According to DFT-LDA, ZrPbSi₃Ge₅ (P1) has a density of states within about 0.2 eV of the Fermi level of 0.380 states/eV per atom.

According to DFT (PBE), calcium manganese arsenide (CaMn₂As₂) (P-3m1) (+2% biaxial strain parallel to (0001)) (remark: doubtful) has a density of states within about 0.2 eV of the Fermi level of 0.178 states/eV per atom.

At the DFT (PBEsol) level, WGeSi (I4mm) (+0.75% biaxial strain parallel to (001)) shows a density of states within about 0.2 eV of the Fermi level of 0.142 states/eV per atom, an energy relative to the unstrained cell of 2.382 meV/atom, a mean in-plane stress, positive in tension of 3.510 GPa and a mean Fermi velocity of 4.677 10⁵ m/s.

At the DFT-LDA level, yttrium cobalt boride (YCo₃B₂) (P6/mmm) (+3% biaxial strain parallel to (0001)) shows a density of states within about 0.2 eV of the Fermi level of 0.568 states/eV per atom.